First-principles data

amorphous SiO$_{2}$ at a coverage of 4.1 OH/nm² after conversion of one O-H* site to O-Ru(CO)$_{3}$(tmm·H)* by Ru(tmm)(CO)$_{3}$ with no gaseous byproduct, reaction Ru(CO)3(tmm·H)* + H2 → Ru(CO)2(tmm·H)(H2)* + CO, surface cell area 1.45 nm², p = 10 Pa
functional: transition-state theory on rev-vdW-DF2//r2SCAN+rVV10
remark: not checked against measurements; a lower path may exist; one patch of a glass that a learned potential made; the ligand could probably leave far faster unaided; the slab has a lower form; with estimated vibrations
lg(k/s⁻¹) for the reaction starting from the adsorbed state, 250 °C: -3.1

amorphous Al2O3 with 7.2 OH per nm², reaction CF3C2H4SH → C3H4F3S* + H* (by S-H scission), 1.11 nm² cell, gas at 10 Pa
functional: transition-state theory on optB88-vdW//r2SCAN+rVV10
remark: r2SCAN+rVV10 missed its lab check on sticking probabilities; a lower path may exist; one patch of a glass that a learned potential made; the slab has a lower form; with estimated vibrations
lg(k/s⁻¹) for the reaction starting from the adsorbed state, 250 °C: 3.1

amorphous Si3N4 with 4.3 NH2 and 4.3 NH per nm², reaction N-H* + Ru(tmm)(CO)3 → N-Ru(CO)3(tmm·H)* (Ru(tmm)(CO)3 = tricarbonyl(trimethylenemethane)ruthenium) at a full inhibitor layer of benzotriazole (bound by benzotriazole + NH2* → C6H4N3* + NH3; 3.4 per nm²), less one molecule per cell,, 1.16 nm² cell, gas at 10 Pa
functional: transition-state theory on rev-vdW-DF2//r2SCAN+rVV10
remark: not checked against measurements; from a constrained structure, not a true saddle; its edge-sharing tetrahedra may be unusually reactive; one patch of a glass that a learned potential made; the slab has a lower form; the true top may be higher; with estimated vibrations
lg(k/s⁻¹) for the reaction starting from the adsorbed state, 250 °C: -0.4

bare TiN(100), reaction MoO2Cl2 → MoO2Cl* + Cl* at a full inhibitor layer of butylphosphonic acid (bound by BuPO3H2 → PC4H10O3* + ½ H2; 5.6 per nm²), less one molecule per cell,, 1.78 nm² cell, gas at 10 Pa
functional: transition-state theory on rev-vdW-DF2//r2SCAN+rVV10
remark: not checked against measurements; the adsorbed precursor is ionized, so this holds only at about one per cell; with estimated vibrations
lg(k/s⁻¹) for the reaction starting from the adsorbed state, 400 °C: 1.8

clean ruthenium (0001) surface, reaction Ru(cymene)(chd) → Ru(cymene)* + chd* (Ru(cymene)(chd) = (1,3-cyclohexadiene)(p-cymene)ruthenium) at a full inhibitor layer of bis(dimethylamino)dimethylsilane (bound by SiMe2(NMe2)2 → SiC6H17N2* + ½ H2; 1.9 per nm²), surface cell area 1.57 nm², p = 10 Pa
functional: transition-state theory on optB88-vdW//r2SCAN+rVV10
remark: not checked against measurements; from a constrained structure, not a true saddle; the inhibitors move aside, over an unknown barrier; the top may be a constrained point on the way into the layer; with estimated vibrations
lg(k/s⁻¹) for the reaction starting from the adsorbed state, 250 °C: -31.3

bare W(110), reaction [C5H4N]* + HfI4 → I* + [C5H4N]HfI3* at a full inhibitor layer of pyridine (bound by pyridine → C5H4N* + ½ H2; 4.7 per nm²), 1.48 nm² cell, gas at 10 Pa
functional: transition-state theory on rev-vdW-DF2//r2SCAN+rVV10
remark: not checked against measurements; from a constrained structure, not a true saddle; with estimated vibrations
lg(k/s⁻¹) for the reaction starting from the adsorbed state, 250 °C: -4.0

AlN(0001) with 75% of the surface Al atoms bearing NH$_{2}$ and 25% bearing NH$_{3}$, reaction N-H* + Ru(C6H6)(chd) → N-Ru(chd)(C6H6·H)* (Ru(C6H6)(chd) = (benzene)(1,3-cyclohexadiene)ruthenium), surface cell area 1.00 nm², p = 10 Pa
functional: transition-state theory on optB88-vdW//r2SCAN+rVV10
remark: r2SCAN+rVV10 missed its lab check on sticking probabilities; a higher saddle may lie on the way; a lower path may exist; the polar slab has an unscreened field; with estimated vibrations
lg(k/s⁻¹) for the reaction starting from the adsorbed state, 250 °C: -19.6

amorphous HfO2 with 6.7 OH per nm², reaction O-H* + Hf(NMe2)4 → O-Hf(NMe2)3* + HNMe2 (Hf(NMe2)4 = tetrakis(dimethylamido)hafnium) at a full inhibitor layer of acetylacetone (enol) (bound by Hacac + OH* → C5H7O2* + H2O; 3.3 per nm²), 1.19 nm² cell, gas at 10 Pa
functional: transition-state theory on rev-vdW-DF2//r2SCAN+rVV10
remark: not checked against measurements; a surface atom is drawn up, over an unknown barrier; from a constrained structure, not a true saddle; one patch of a glass that a learned potential made; the top may be a constrained point on the way into the layer; the true top may be higher; with estimated vibrations
lg(k/s⁻¹) for the reaction starting from the adsorbed state, 250 °C: -10.9

non-crystalline Ta$_{2}$O$_{5}$ with 4.7 surface OH groups per square nanometer, reaction O-H* + Ru(tmm)(CO)3 → O-Ru(CO)3(tmm·H)* (Ru(tmm)(CO)3 = tricarbonyl(trimethylenemethane)ruthenium) at a full inhibitor layer of (dimethylamino)trimethylsilane (bound by SiMe3(NMe2) + H* → SiC3H9* + C2H7N; 3.9 per nm²), surface cell area 1.27 nm², p = 10 Pa
functional: transition-state theory on rev-vdW-DF2//r2SCAN+rVV10
remark: not checked against measurements; a structure isn't fully relaxed; from a constrained structure, not a true saddle; one patch of a glass that a learned potential made; the slab has a lower form; with estimated vibrations
lg(k/s⁻¹) for the reaction starting from the adsorbed state, 250 °C: -46.8

clean molybdenum (110) surface, reaction PhPO3H2 → C6H6O3P* + H* (by C-H scission; PhPO3H2 = phenylphosphonic acid), surface cell area 1.12 nm², p = 10 Pa
functional: transition-state theory on optB88-vdW//r2SCAN+rVV10
remark: r2SCAN+rVV10 missed its lab check on sticking probabilities; with estimated vibrations
lg(k/s⁻¹) for the reaction starting from the adsorbed state, 250 °C: 5.8

Cu$_{2}$O(100) model of the Cu native oxide, with 5.6 bridging OH sites per nm², reaction O-H* + Ru(tmm)(CO)3 → O-Ru(CO)3(tmm·H)* (Ru(tmm)(CO)3 = tricarbonyl(trimethylenemethane)ruthenium) at a full inhibitor layer of acetic acid (bound by AcOH + OH* → C2H3O2* + H2O; 5.6 per nm²), less one molecule per cell,, surface cell area 1.43 nm², p = 10 Pa
functional: transition-state theory on rev-vdW-DF2//r2SCAN+rVV10
remark: not checked against measurements; other bonds change too; with estimated vibrations
lg(k/s⁻¹) for the reaction starting from the adsorbed state, 250 °C: -6.0

non-crystalline TiO$_{2}$ with 4.1 surface OH groups per square nanometer, reaction O-[C4H12NSi]* + Ru(EtCp)2 → O-Ru(EtCp)* + [C4H12NSi]EtCp* (Ru(EtCp)2 = bis(ethylcyclopentadienyl)ruthenium) at a full inhibitor layer of bis(dimethylamino)dimethylsilane (bound by SiMe2(NMe2)2 + H* → SiC4H12N* + C2H7N; 2.0 per nm²), surface cell area 1.46 nm², p = 10 Pa
functional: transition-state theory on rev-vdW-DF2//r2SCAN+rVV10
remark: not checked against measurements; one patch of a glass that a learned potential made; with estimated vibrations
lg(k/s⁻¹) for the reaction starting from the adsorbed state, 250 °C: -19.5